## ZrSiC2 [P3m1]
r²SCAN results
directionally averaged hole effective mass (harmonic mean): 1.183 m₀

## TiS2 [P-3m1], +2.4% biaxial strain in the (0001) plane, other dimensions held
r2SCAN+rVV10 results
strain energy per atom: 11.43 meV per atom
mean in-plane stress σ$_∥$ (positive = tensile): 4.131 GPa